First-principles data

We ran scalar-relativistic r2SCAN on a pair of neutral B and Na atoms in vacuum (lowest electronic state found) and found that its HOMO energy at 2 Å is -3.44 eV and its HOMO energy at 2.2 Å is -3.25 eV.

When a pair of neutral He and Zn atoms in vacuum (lowest electronic state found) is calculated with scalar-relativistic r2SCAN, the HOMO energy at 0.25 Å is -4.21 eV, the HOMO energy at 0.3 Å is -4.17 eV, the HOMO energy at 0.35 Å is -4.13 eV, the HOMO energy at 0.4 Å is -4.09 eV, the HOMO energy at 0.45 Å is -4.02 eV and the HOMO energy at 0.5 Å is -3.93 eV.

We ran scalar-relativistic r2SCAN on a pair of neutral Mn and Ge atoms in vacuum (lowest electronic state found) and found that its HOMO energy at 2 Å is -5.01 eV and its HOMO energy at 2.2 Å is -4.91 eV.

We ran scalar-relativistic r2SCAN on an isolated pair of neutral He and Ir atoms (lowest electronic state found) and found that its HOMO energy at 0.8 Å is -5.99 eV, its HOMO energy at 0.9 Å is -5.88 eV, its HOMO energy at 1 Å is -5.78 eV, its HOMO energy at 1.1 Å is -5.61 eV, its HOMO energy at 1.2 Å is -5.44 eV and its HOMO energy at 1.3 Å is -5.30 eV.

We ran scalar-relativistic r2SCAN on a pair of neutral O and F atoms in vacuum (lowest electronic state found) and found that its HOMO energy at 0.3 Å is -5.21 eV, its HOMO energy at 0.35 Å is -4.91 eV, its HOMO energy at 0.4 Å is -4.63 eV, its HOMO energy at 0.45 Å is -3.89 eV, its HOMO energy at 0.5 Å is -3.38 eV and its HOMO energy at 0.6 Å is -2.74 eV.

When a pair of neutral Kr and Mo atoms in vacuum (lowest electronic state found) is calculated with scalar-relativistic r2SCAN, the HOMO energy at 3.5 Å is -4.61 eV.

We ran scalar-relativistic r2SCAN on a pair of neutral Ar and Hf atoms in vacuum (lowest electronic state found) and found that its HOMO energy at 2.2 Å is -3.05 eV, its HOMO energy at 2.4 Å is -3.14 eV, its HOMO energy at 2.6 Å is -3.43 eV, its HOMO energy at 2.8 Å is -3.51 eV, its HOMO energy at 3 Å is -3.55 eV and its HOMO energy at 3.25 Å is -3.60 eV.

When a pair of neutral Xe and Au atoms in vacuum (lowest electronic state found) is calculated with scalar-relativistic r2SCAN, the HOMO energy at 2.6 Å is -5.16 eV and the HOMO energy at 2.8 Å is -5.41 eV.

We ran scalar-relativistic r2SCAN on a pair of neutral Mo and Ag atoms in vacuum (lowest electronic state found) and found that its HOMO energy at 1.3 Å is -3.87 eV, its HOMO energy at 1.4 Å is -3.72 eV, its HOMO energy at 1.5 Å is -4.24 eV, its HOMO energy at 1.6 Å is -4.19 eV, its HOMO energy at 1.8 Å is -4.19 eV and its HOMO energy at 2 Å is -4.31 eV.

We ran scalar-relativistic r2SCAN on a pair of neutral N and P atoms in vacuum (lowest electronic state found) and found that its HOMO energy at 0.8 Å is -3.26 eV, its HOMO energy at 0.9 Å is -4.93 eV, its HOMO energy at 1 Å is -6.15 eV, its HOMO energy at 1.1 Å is -6.90 eV, its HOMO energy at 1.2 Å is -7.39 eV and its HOMO energy at 1.3 Å is -7.72 eV.

We ran scalar-relativistic r2SCAN on a pair of neutral Cr and Br atoms in vacuum (lowest electronic state found) and found that its HOMO energy at 2 Å is -4.79 eV.

We ran scalar-relativistic r2SCAN on a pair of neutral C and F atoms in vacuum (lowest electronic state found) and found that its HOMO energy at 0.6 Å is -2.36 eV, its HOMO energy at 0.7 Å is -1.69 eV, its HOMO energy at 0.8 Å is -1.64 eV, its HOMO energy at 0.9 Å is -2.12 eV, its HOMO energy at 1 Å is -2.96 eV and its HOMO energy at 1.1 Å is -3.82 eV.

We ran scalar-relativistic r2SCAN on an isolated pair of neutral Co and Ag atoms (lowest electronic state found) and found that its HOMO energy at 1.3 Å is -3.76 eV, its HOMO energy at 1.4 Å is -3.64 eV, its HOMO energy at 1.5 Å is -3.62 eV, its HOMO energy at 1.6 Å is -3.45 eV, its HOMO energy at 1.8 Å is -3.58 eV and its HOMO energy at 2 Å is -3.66 eV.

When a pair of neutral Ge and Br atoms in vacuum (lowest electronic state found) is calculated with scalar-relativistic r2SCAN, the HOMO energy at 2 Å is -3.84 eV.

We ran scalar-relativistic r2SCAN on an isolated pair of neutral Rh and Ag atoms (lowest electronic state found) and found that its HOMO energy at 0.35 Å is -5.31 eV, its HOMO energy at 0.4 Å is -5.14 eV, its HOMO energy at 0.45 Å is -4.44 eV, its HOMO energy at 0.5 Å is -5.39 eV, its HOMO energy at 0.6 Å is -5.45 eV and its HOMO energy at 0.7 Å is -4.90 eV.

When a pair of neutral Cl and Ag atoms in vacuum (lowest electronic state found) is calculated with scalar-relativistic r2SCAN, the HOMO energy at 0.6 Å is -3.08 eV, the HOMO energy at 0.7 Å is -3.91 eV, the HOMO energy at 0.8 Å is -5.78 eV, the HOMO energy at 0.9 Å is -6.44 eV, the HOMO energy at 1 Å is -6.78 eV and the HOMO energy at 1.1 Å is -6.93 eV.